DFT results

compound	space group	case	functional	remark	result
PtNi7	P-6m2, No. 187	+0.5% [11-20] uniaxial strain	PBEsol	-	density of states within about 0.2 eV of the Fermi level 1.897 states/eV per atom; spin polarisation near the Fermi level -79.57 %; largest spin moment on one atom 0.720 μB; energy relative to the unstrained cell 0.267 meV/atom; uniaxial stress, positive in tension 1.309 GPa
BaLaPt	P4/nmm, No. 129	-	r2SCAN	doubtful	density of states within about 0.2 eV of the Fermi level 1.038 states/eV per atom
Cd3PtAu2	P4/mmm, No. 123	-	r2SCAN	-	density of states within about 0.2 eV of the Fermi level 0.301 states/eV per atom; elastic constant C11 108.2 GPa; elastic constant C12 128.2 GPa; elastic constant C13 120.0 GPa; elastic constant C33 132.7 GPa; elastic constant C44 39.65 GPa
Ni8Zn	I4/mmm, No. 139	-	HSE06	-	density of states within about 0.2 eV of the Fermi level 0.221 states/eV per atom; spin polarisation near the Fermi level 2.76 %; largest spin moment on one atom 0.807 μB
Ta2W6NbMo	Amm2, No. 38	-	PBEsol	-	density of states within about 0.2 eV of the Fermi level 0.430 states/eV per atom
FeCo4Ga3	R-3m, No. 166	ε_biax = -3% in the (0001) plane	MS-B86bl	-	density of states within about 0.2 eV of the Fermi level 0.408 states/eV per atom; spin polarisation near the Fermi level 36.75 %; largest spin moment on one atom 2.752 μB
I	I4/mmm, No. 139	at p = 4 GPa	HSE06+D3(BJ)	-	density of states within about 0.2 eV of the Fermi level 0.346 states/eV per atom; mean Fermi velocity 16.88 10⁵ m/s
Ir3Se2Te4	C2/m, No. 12	-	v2-sregTM	-	density of states within about 0.2 eV of the Fermi level 0.183 states/eV per atom
CaMgCu2P2	P-3m1, No. 164	-	r2SCAN+D3(BJ)	-	density of states within about 0.2 eV of the Fermi level 0.054 states/eV per atom
Ru2CoNiAl4	P4mm, No. 99	-	LDA	-	density of states within about 0.2 eV of the Fermi level 0.581 states/eV per atom
WPtS4	P2/m, No. 10	-	rev-vdW-DF2	-	density of states within about 0.2 eV of the Fermi level 0.476 states/eV per atom
NbRh4Al	F-43m, No. 216	lattice fixed to that of NbCo4Al	MS-PBEl	-	density of states within about 0.2 eV of the Fermi level 0.684 states/eV per atom
Lu2AsTe	P63/mmc, No. 194	-	PBEsol	-	density of states within about 0.2 eV of the Fermi level 0.413 states/eV per atom; shear modulus (Hill average) 51.26 GPa; Young's modulus (Hill average) 126.8 GPa; elastic constant C11 131.4 GPa; elastic constant C12 47.12 GPa; elastic constant C13 57.99 GPa
V2Au3Zn	P4/mmm	on the lattice of V2Pt3Zn	SOGGA11	-	density of states within about 0.2 eV of the Fermi level 0.918 states/eV per atom
Rh3PtCu4	P2/m	-	r2SCAN-L	-	density of states within about 0.2 eV of the Fermi level 0.865 states/eV per atom
ReB3	R-3m, No. 166	ε_biax = +1.5% in the (0001) plane	PBEsol	-	density of states within about 0.2 eV of the Fermi level 0.349 states/eV per atom; energy relative to the unstrained cell 6.309 meV/atom; mean in-plane stress, positive in tension 7.278 GPa
BaNa6As	R-3m, No. 166	-	WC	-	density of states within about 0.2 eV of the Fermi level 0.452 states/eV per atom
ZrMoSe2Te2	P-3m1, No. 164	-	v2-sregTM	doubtful	density of states within about 0.2 eV of the Fermi level 0.549 states/eV per atom
UAgP2	I4/mmm	-	HSE06	-	density of states within about 0.2 eV of the Fermi level 0.365 states/eV per atom; spin polarisation near the Fermi level 54.93 %; largest spin moment on one atom 1.783 μB
CeCu2Pb2	I4/mmm	-	MS1	doubtful: the cells may be in different spin or electronic states, so their differences needn't come from the stated change	density of states within about 0.2 eV of the Fermi level 0.494 states/eV per atom
Ti2Ta2Nb2C3	C2/m	+0.75% uniaxial strain along [100]	PBEsol	-	density of states within about 0.2 eV of the Fermi level 0.516 states/eV per atom; energy relative to the unstrained cell 0.331 meV/atom; uniaxial stress, positive in tension 0.986 GPa
LaPtInO6	P312	-	OFR2	-	density of states within about 0.2 eV of the Fermi level 0.808 states/eV per atom
NaGeBi	P63mc, No. 186	-	r2SCAN	-	density of states within about 0.2 eV of the Fermi level 0.055 states/eV per atom
MoMnIrGe	F-43m	+2% uniaxial strain along [001]	r2SCAN	doubtful	density of states within about 0.2 eV of the Fermi level 0.321 states/eV per atom; mean Fermi velocity 3.112 10⁵ m/s; spin polarisation near the Fermi level 80.43 %; largest spin moment on one atom 3.289 μB; orbital moment of the most magnetic element 0.048 μB; energy relative to the unstrained cell 3.498 meV/atom
MnB2	P6/mmm, No. 191	lattice fixed to that of NbB2	r2SCAN	-	density of states within about 0.2 eV of the Fermi level 0.465 states/eV per atom; mean Fermi velocity 4.224 10⁵ m/s; spin polarisation near the Fermi level 47.18 %; shear modulus (Hill average) 69.71 GPa; Young's modulus (Hill average) 152.8 GPa; elastic constant C11 297.4 GPa
Ti5Ru3Ga2	P3m1, No. 156	-	rev-vdW-DF2	-	density of states within about 0.2 eV of the Fermi level 0.902 states/eV per atom
Mo2ReSSe5	Cm, No. 8	-	OFR2	-	density of states within about 0.2 eV of the Fermi level 0.537 states/eV per atom
Mg7Zn	P-6m2	+1% uniaxial strain along [1-100]	HSE12s	doubtful	density of states within about 0.2 eV of the Fermi level 0.321 states/eV per atom
CoPtPd2Si5	P3m1, No. 156	+3% [0001] uniaxial strain	PBEsol	-	density of states within about 0.2 eV of the Fermi level 0.362 states/eV per atom; uniaxial stress, positive in tension 3.657 GPa
V5MnFe4	P4/mmm, No. 123	-	PBEsol	-	density of states within about 0.2 eV of the Fermi level 1.192 states/eV per atom; spin polarisation near the Fermi level 57.01 %; largest spin moment on one atom 0.952 μB
MoIr3Pt4	I4/mmm, No. 139	lattice fixed to that of MoCo3Pt4	r2SCAN	-	density of states within about 0.2 eV of the Fermi level 1.047 states/eV per atom
BaZrAs2	P63/mmc, No. 194	ε_biax = -0.5% in the (10-10) plane	r2SCAN	-	density of states within about 0.2 eV of the Fermi level 0.152 states/eV per atom; energy relative to the unstrained cell 0.580 meV/atom; mean in-plane stress, positive in tension -0.643 GPa